DFT results

We ran PBEsol+D3(BJ) on Ga₂AlP₂Sb (010) (Cm, No. 8) (8.0 Å thick) (remark: doubtful: it includes the strain energy of another functional's geometry) and found that its surface formation energy is 1.0 J m-2.